Crystal, Symmetry, Method, Formation energy [eV/atom]
Am1 Eu1 O8 V2, "I-4m2, tetragonal", r2SCAN, -3.01